DFT results

Within rev-vdW-DF2 on r2SCAN+rVV10 geometries, one NH3 molecule in a-SiOₓ (x = 1.5, Si44O66 model) (at one cell's bottleneck, in a ring of 7 Si and 5 O atoms, centred 1.57 Å from the nearest atom of the undisturbed glass, closest contact H to O 1.80 Å) (remark: not checked against measurements; the glass is a bond-switching model; for the intact gas, which may also react with the glass; a lower path may be missing) is found to have a permeation activation energy E_P (maximum along the most favorable pathway through the glass, measured from the free gas) of 0.85 eV and a diffusion barrier (highest point on the lowest-barrier path through the glass, relative to the lowest-energy site) of 1.47 eV.
Within rev-vdW-DF2 on r2SCAN+rVV10 geometries, one N2 molecule in amorphous-phase InGaZnO4 (at one cell's bottleneck, centred 1.25 Å from the nearest atom of the undisturbed glass, closest contact N to O 2.21 Å) (remark: not checked against measurements; a learned potential made the glass; bonds of the glass change; what the saddle joins is unconfirmed; the barrier is only a lower bound for its path; a lower path may be missing) is found to have a permeation activation energy E_P (maximum along the most favorable pathway through the glass, measured from the free gas) of 3.81 eV and a diffusion barrier (highest point on the lowest-barrier path through the glass, relative to the lowest-energy site) of 3.19 eV.
One H2 molecule in amorphous-phase CaMgSi2O6 (at one cell's bottleneck, in a ring of 1 Ca, 2 Mg, 2 Si and 5 O atoms, centred 1.73 Å from the nearest atom of the undisturbed glass, closest contact H to O 1.81 Å) was studied in r2SCAN on r2SCAN+rVV10 geometries (remark: not checked against measurements; a learned potential made the glass), where its permeation activation energy E_P (maximum along the most favorable pathway through the glass, measured from the free gas) equals 1.48 eV and its diffusion barrier (highest point on the lowest-barrier path through the glass, relative to the lowest-energy site) equals 1.35 eV.
Within r2SCAN+rVV10, one He atom in amorphous Hf2Si2O5N2 (at one cell's bottleneck, in a ring of 2 Hf, 6 Si, 1 N and 7 O atoms, centred 1.97 Å from the nearest atom of the undisturbed glass, closest contact He to O 2.19 Å) (remark: not checked against measurements; a learned potential made the glass) is found to have a permeation activation energy E_P (maximum along the most favorable pathway through the glass, measured from the free gas) of 0.60 eV, a diffusion barrier (highest point on the lowest-barrier path through the glass, relative to the lowest-energy site) of 0.63 eV and a ZPE correction to the activation energy of permeation of 0.06 eV.
Within r2SCAN+rVV10, one H2O molecule in amorphous SnO2 (remark: not checked against measurements; a learned potential made the glass; for the intact gas, which may also react with the glass; may be too low, as a cell with no path isn't counted; in some cells the barrier is only a lower bound for its path) is found to have a barrier to permeation (highest point of the easiest path through the glass, relative to the free gas, median from one cell) of 2.49 eV, a barrier to permeation with zero-point energy (highest point of the easiest path through the glass, relative to the free gas, median from one cell) of 2.60 eV, a barrier to diffusion (highest point of the easiest path through the glass, relative to the lowest site, median from one cell) of 3.20 eV and a barrier to diffusion with zero-point energy (highest point of the easiest path through the glass, relative to the lowest site, median from one cell) of 3.20 eV.
Within rev-vdW-DF2 on r2SCAN+rVV10 geometries, one He atom in borosilicate glass (Si30B8O72 model, Si:B = 15:4) (at one cell's bottleneck, in a ring of 8 Si, 3 B and 11 O atoms, centred 1.99 Å from the nearest atom of the undisturbed glass, closest contact He to O 2.34 Å) (remark: not checked against measurements; the glass is a bond-switching model) is found to have a permeation activation energy E_P (maximum along the most favorable pathway through the glass, measured from the free gas) of 0.24 eV and a diffusion barrier (highest point on the lowest-barrier path through the glass, relative to the lowest-energy site) of 0.30 eV.
One NO molecule in amorphous-phase TiSi2O6 (at one cell's bottleneck, in a ring of 7 Si and 7 O atoms, centred 1.76 Å from the nearest atom of the undisturbed glass, closest contact N to O 2.48 Å) was studied in PBE0-D3(BJ) on r2SCAN+rVV10 geometries (remark: not checked against measurements; a learned potential made the glass; the search can miss sites where the gas takes an electron or reacts), where its permeation activation energy E_P (maximum along the most favorable pathway through the glass, measured from the free gas) equals 0.82 eV and its diffusion barrier (highest point on the lowest-barrier path through the glass, relative to the lowest-energy site) equals 1.25 eV.
Within r2SCAN on r2SCAN+rVV10 geometries, one CH4 molecule in amorphous-phase GeSe2 (at one cell's bottleneck, centred 1.84 Å from the nearest atom of the undisturbed glass, closest contact H to Se 2.52 Å) (remark: not checked against measurements; a learned potential made the glass; the gas only turns or shifts at the saddle; the barrier is only a lower bound for its path; a lower path may be missing) is found to have a permeation activation energy E_P (maximum along the most favorable pathway through the glass, measured from the free gas) of 1.28 eV.
Within rev-vdW-DF2 on r2SCAN+rVV10 geometries, one Ar atom in amorphous-phase La2Si2O7 (at one cell's bottleneck, centred 1.72 Å from the nearest atom of the undisturbed glass, closest contact Ar to O 2.69 Å) (remark: not checked against measurements; a learned potential made the glass; bonds of the glass change; what the saddle joins is unconfirmed; the top is approximate, as no saddle converged) is found to have a permeation activation energy E_P (maximum along the most favorable pathway through the glass, measured from the free gas) of 2.77 eV and a diffusion barrier (highest point on the lowest-barrier path through the glass, relative to the lowest-energy site) of 2.81 eV.
Within PBE0-D3(BJ) on r2SCAN+rVV10 geometries, one Ne atom in amorphous-phase Al2SiO5 (at one cell's bottleneck, in a ring of 3 Al, 3 Si and 6 O atoms, centred 1.69 Å from the nearest atom of the undisturbed glass, closest contact Ne to O 2.36 Å) (remark: not checked against measurements; a learned potential made the glass) is found to have a permeation activation energy E_P (maximum along the most favorable pathway through the glass, measured from the free gas) of 1.28 eV and a diffusion barrier (highest point on the lowest-barrier path through the glass, relative to the lowest-energy site) of 1.21 eV.
One H2 molecule in amorphous-phase GeSe was studied in rev-vdW-DF2 on r2SCAN+rVV10 geometries (remark: not checked against measurements; a learned potential made the glass; in some cells the top is approximate, as no saddle converged, or a lower path may be missing), where its median E_a for permeation (highest transition state on the easiest route through the glass vs. the free gas, n = 5 cells) equals 0.74 eV and its migration barrier from the lowest-energy site to the highest saddle point on the most favorable path through the glass, median across 5 simulation cells equals 0.77 eV.
One Kr atom in phosphosilicate glass with one P to eight Si (modelled as Si32P4O74) (at one cell's bottleneck, in a ring of 9 Si, 1 P and 10 O atoms, centred 1.37 Å from the nearest atom of the undisturbed glass, closest contact Kr to O 2.73 Å) was studied in rev-vdW-DF2 on r2SCAN+rVV10 geometries (remark: not checked against measurements; the glass is a bond-switching model), where its permeation activation energy E_P (maximum along the most favorable pathway through the glass, measured from the free gas) equals 1.58 eV and its diffusion barrier (highest point on the lowest-barrier path through the glass, relative to the lowest-energy site) equals 1.88 eV.
Within r2SCAN on r2SCAN+rVV10 geometries, one NO molecule in Si42C10O64 model of amorphous silicon oxycarbide containing 9 at.% carbon and no hydrogen (at one cell's bottleneck, in a ring of 8 Si, 1 C and 7 O atoms, centred 2.29 Å from the nearest atom of the undisturbed glass, closest contact O to O 2.50 Å) (remark: not checked against measurements; the glass is a bond-switching model; the search can miss sites where the gas takes an electron or reacts; the barrier is only a lower bound for its path) is found to have a permeation activation energy E_P (maximum along the most favorable pathway through the glass, measured from the free gas) of 0.69 eV and a diffusion barrier (highest point on the lowest-barrier path through the glass, relative to the lowest-energy site) of 0.87 eV.
One Kr atom in amorphous-phase MgSiO3 (at one cell's bottleneck, in a ring of 3 Mg, 3 Si and 6 O atoms, centred 1.19 Å from the nearest atom of the undisturbed glass, closest contact Kr to Mg 2.59 Å) was studied in rev-vdW-DF2 on r2SCAN+rVV10 geometries (remark: not checked against measurements; a learned potential made the glass; bonds of the glass change; a lower path may be missing), where its permeation activation energy E_P (maximum along the most favorable pathway through the glass, measured from the free gas) equals 4.32 eV and its diffusion barrier (highest point on the lowest-barrier path through the glass, relative to the lowest-energy site) equals 3.85 eV.
One NO molecule in a-SiO2 (1 OH per 6 Si, Si36O75H6 supercell) (at one cell's bottleneck, centred 1.18 Å from the nearest atom of the undisturbed glass, closest contact O to H 2.03 Å) was studied in r2SCAN+rVV10 (remark: not checked against measurements; the glass is a bond-switching model; the search can miss sites where the gas takes an electron or reacts; what the saddle joins is unconfirmed; the top is approximate, as no saddle converged), where its permeation activation energy E_P (maximum along the most favorable pathway through the glass, measured from the free gas) equals 0.47 eV, its diffusion barrier (highest point on the lowest-barrier path through the glass, relative to the lowest-energy site) equals 0.83 eV and its ZPE correction to the activation energy of permeation equals 0.04 eV.
One H2 molecule in amorphous-phase LaAlO3 was studied in rev-vdW-DF2 on r2SCAN+rVV10 geometries (remark: not checked against measurements; a learned potential made the glass; for the intact gas, which may also react with the glass; in some cells the gas reacts beyond the saddle, or a lower path may be missing), where its median E_a for permeation (highest transition state on the easiest route through the glass vs. the free gas, n = 5 cells) equals 1.39 eV.
Within PBE0-D3(BJ) on r2SCAN+rVV10 geometries, one He atom in amorphous-phase Na2Si2O5 (at one cell's bottleneck, in a ring of 2 Na, 4 Si and 6 O atoms, centred 1.56 Å from the nearest atom of the undisturbed glass, closest contact He to Na 2.22 Å) (remark: not checked against measurements; a learned potential made the glass; bonds of the glass change) is found to have a permeation activation energy E_P (maximum along the most favorable pathway through the glass, measured from the free gas) of 0.63 eV and a diffusion barrier (highest point on the lowest-barrier path through the glass, relative to the lowest-energy site) of 0.65 eV.
One He atom in amorphous-phase Sc2O3 was studied in rev-vdW-DF2 on r2SCAN+rVV10 geometries (remark: not checked against measurements; a learned potential made the glass; in some cells a lower path may be missing), where its median E_a for permeation (highest transition state on the easiest route through the glass vs. the free gas, n = 5 cells) equals 1.75 eV and its migration barrier from the lowest-energy site to the highest saddle point on the most favorable path through the glass, median across 5 simulation cells equals 1.15 eV.
Within r2SCAN on r2SCAN+rVV10 geometries, one H2 molecule in amorphous-phase Y2Si2O7 (remark: not checked against measurements; a learned potential made the glass; in some cells a lower path may be missing) is found to have a median E_a for permeation (highest transition state on the easiest route through the glass vs. the free gas, n = 5 cells) of 1.52 eV and a migration barrier from the lowest-energy site to the highest saddle point on the most favorable path through the glass, median across 5 simulation cells of 1.49 eV.
Within r2SCAN+rVV10, one Kr atom in amorphous-phase Ta2O5 (at one cell's bottleneck, in a ring of 8 Ta and 8 O atoms, centred 1.63 Å from the nearest atom of the undisturbed glass, closest contact Kr to O 2.58 Å) (remark: not checked against measurements; a learned potential made the glass; bonds of the glass change) is found to have a permeation activation energy E_P (maximum along the most favorable pathway through the glass, measured from the free gas) of 3.70 eV, a diffusion barrier (highest point on the lowest-barrier path through the glass, relative to the lowest-energy site) of 3.23 eV and a ZPE correction to the activation energy of permeation of 0.02 eV.
Within r2SCAN on r2SCAN+rVV10 geometries, one He atom in amorphous-phase Ta3N5 (at one cell's bottleneck, in a ring of 4 Ta and 4 N atoms, centred 1.82 Å from the nearest atom of the undisturbed glass, closest contact He to N 2.04 Å) (remark: not checked against measurements; a learned potential made the glass) is found to have a permeation activation energy E_P (maximum along the most favorable pathway through the glass, measured from the free gas) of 1.81 eV and a diffusion barrier (highest point on the lowest-barrier path through the glass, relative to the lowest-energy site) of 1.51 eV.
One triplet O2 molecule in amorphous HfO2 was studied in PBE0-D3(BJ) on r2SCAN+rVV10 geometries (remark: not checked against measurements; a learned potential made the glass; the search can miss sites where the gas takes an electron or reacts; for the intact gas, which may also react with the glass; may be too low, as a cell with no path isn't counted; in some cells the gas only turns or shifts at the saddle, or the gas is partly an ion, which semilocal DFT favours, or some of the gas's spin passes to the glass, or a lower path may be missing, or the top is approximate, as no saddle converged), where its median E_a for permeation (highest transition state on the easiest route through the glass vs. the free gas, n = 4 cells) equals 4.17 eV and its migration barrier from the lowest-energy site to the highest saddle point on the most favorable path through the glass, median across 4 simulation cells equals 2.86 eV.
Within PBE0-D3(BJ) on r2SCAN+rVV10 geometries, one H2 molecule in amorphous Zr2Al2O7 (at one cell's bottleneck, centred 1.3 Å from the nearest atom of the undisturbed glass, closest contact H to O 1.61 Å) (remark: not checked against measurements; a learned potential made the glass; bonds of the glass change; for the intact gas, which may also react with the glass; the gas reacts beyond the saddle) is found to have a permeation activation energy E_P (maximum along the most favorable pathway through the glass, measured from the free gas) of 2.04 eV and a diffusion barrier (highest point on the lowest-barrier path through the glass, relative to the lowest-energy site) of 1.61 eV.
One N2 molecule in amorphous-phase GeS2 (at one cell's bottleneck, centred 2.45 Å from the nearest atom of the undisturbed glass, closest contact N to S 3.10 Å) was studied in r2SCAN+rVV10 (remark: not checked against measurements; a learned potential made the glass; the top is approximate, as no saddle converged), where its permeation activation energy E_P (maximum along the most favorable pathway through the glass, measured from the free gas) equals 0.49 eV, its diffusion barrier (highest point on the lowest-barrier path through the glass, relative to the lowest-energy site) equals 0.59 eV and its ZPE correction to the activation energy of permeation equals 0.03 eV.
Within r2SCAN on r2SCAN+rVV10 geometries, one triplet O2 molecule in a-SiOₓ (x = 1.75, Si40O70 model) (at one cell's bottleneck, in a ring of 7 Si and 6 O atoms, centred 2.34 Å from the nearest atom of the undisturbed glass, closest contact O to O 2.63 Å) (remark: not checked against measurements; the glass is a bond-switching model; the search can miss sites where the gas takes an electron or reacts) is found to have a permeation activation energy E_P (maximum along the most favorable pathway through the glass, measured from the free gas) of 0.45 eV and a diffusion barrier (highest point on the lowest-barrier path through the glass, relative to the lowest-energy site) of 0.54 eV.
One Ne atom in amorphous HfAl2O5 (at one cell's bottleneck, in a ring of 4 Al, 1 Hf and 5 O atoms, centred 1.87 Å from the nearest atom of the undisturbed glass, closest contact Ne to O 2.19 Å) was studied in r2SCAN on r2SCAN+rVV10 geometries (remark: not checked against measurements; a learned potential made the glass; the top is approximate, as no saddle converged), where its permeation activation energy E_P (maximum along the most favorable pathway through the glass, measured from the free gas) equals 1.95 eV and its diffusion barrier (highest point on the lowest-barrier path through the glass, relative to the lowest-energy site) equals 1.16 eV.
One N2 molecule in amorphous-phase Y2O3 (at one cell's bottleneck, in a ring of 4 Y and 4 O atoms, centred 1.4 Å from the nearest atom of the undisturbed glass, closest contact N to O 2.30 Å) was studied in rev-vdW-DF2 on r2SCAN+rVV10 geometries (remark: not checked against measurements; a learned potential made the glass; bonds of the glass change; one of the path's saddles is unconfirmed, so the barrier may be too low; a lower path may be missing), where its permeation activation energy E_P (maximum along the most favorable pathway through the glass, measured from the free gas) equals 3.33 eV and its diffusion barrier (highest point on the lowest-barrier path through the glass, relative to the lowest-energy site) equals 2.99 eV.
Within PBE0-D3(BJ) on r2SCAN+rVV10 geometries, one He atom in amorphous-phase MgAl2O4 (at one cell's bottleneck, in a ring of 3 Al, 1 Mg and 4 O atoms, centred 1.67 Å from the nearest atom of the undisturbed glass, closest contact He to Al 2.06 Å) (remark: not checked against measurements; a learned potential made the glass) is found to have a permeation activation energy E_P (maximum along the most favorable pathway through the glass, measured from the free gas) of 1.39 eV and a diffusion barrier (highest point on the lowest-barrier path through the glass, relative to the lowest-energy site) of 1.21 eV.
Within r2SCAN+rVV10, one triplet O2 molecule in amorphous-phase Nb2O5 (at one cell's bottleneck, in a ring of 8 Nb and 8 O atoms, centred 1.94 Å from the nearest atom of the undisturbed glass, closest contact O to O 2.37 Å) (remark: not checked against measurements; a learned potential made the glass; bonds of the glass change; the search can miss sites where the gas takes an electron or reacts; a lower path may be missing) is found to have a permeation activation energy E_P (maximum along the most favorable pathway through the glass, measured from the free gas) of 1.82 eV and a ZPE correction to the activation energy of permeation of 0.05 eV.
Within rev-vdW-DF2 on r2SCAN+rVV10 geometries, one Ne atom in amorphous-phase ZrSiO4 (at one cell's bottleneck, in a ring of 3 Zr, 2 Si and 5 O atoms, centred 1.99 Å from the nearest atom of the undisturbed glass, closest contact Ne to O 2.25 Å) (remark: not checked against measurements; a learned potential made the glass) is found to have a permeation activation energy E_P (maximum along the most favorable pathway through the glass, measured from the free gas) of 1.86 eV and a diffusion barrier (highest point on the lowest-barrier path through the glass, relative to the lowest-energy site) of 1.75 eV.